Within DFT-LDA, Sb incorporated on the Si sublattice (site 4 of 4) in SiO2 in C2, no. 5 (5% Sb substitution) is found to have a net spin moment of the cell of 1 μB and a largest spin moment on one atom of 0.371 μB.
ordered WTe1.25S0.75 in Cm, no. 8 was studied in DD-r²SCANH+SOC, where its calculated band gap equals 1.03 eV.
Within WC, a (001)-oriented film of Hf2CoNi6 (≈12-Å-thick layer with the outermost Ni substituted by Pt, indices in the ordered crystal's lattice basis) is found to have a work function of 5.30 eV.
Within r2SCAN meta-GGA, the (10-10) facet of PbCdSe2 in P63mc, no. 186 (11.0 Å thick film) is found to have a calculated smallest direct gap of 1.719 eV.
A neutral Zr-on-Pd antisite in LiZrPdIn in F-43m (32-atom cell) was studied in vdW-DF-C09 (remark: doubtful: the moment doesn't fit the electron count, so bands are partly filled on this k-mesh), where its net spin moment of the cell equals 3.437 μB and its largest spin moment on one atom equals 1.012 μB.
A neutral Ga-on-As antisite defect (next to 3 B) in InGaB2As4 in P1, no. 1 (32 atoms per supercell) was studied in DFT-LDA, where its calculated gap between filled and empty levels equals 0.000 eV.
The (11-20) surface of SrCuSb in P63/mmc (4.5 Å film) was studied in optPBE-vdW, where its ionization energy equals 4.02 eV.
Within r2SCAN meta-GGA, TiMoGe4 in F222, no. 22 is found to have a density of states within about 0.2 eV of the Fermi level of 0.418 states/eV per atom.
The neutral S vacancy (site 1 of 3) in HgZn3S3Te in R3m, no. 160 (32 atoms per supercell) was studied in r2SCAN meta-GGA, where its mean outward shift of the defect site's first shell of neighbours equals -0.387 Å and its largest shift of a host atom equals 2.083 Å.
Within HSE06 hybrid DFT, the (100) facet of SrCuZnGe2 in P4/nmm, no. 129 (8.6 Å thick film) (remark: doubtful) is found to have a density of states within about 0.2 eV of the Fermi level of 0.359 states/eV per atom.
Ti substituting for Pd (site 2 of 2) in TiAl3-type Pd3In in I4/mmm (1 in 24) was studied in r²SCAN+SOC, where its density of states within about 0.4 eV of the Fermi level equals 0.445 states/eV per atom.
Within r2SCAN meta-GGA, ScTi5N6 in C2/m is found to have a density of states within about 0.4 eV of the Fermi level of 0.382 states/eV per atom.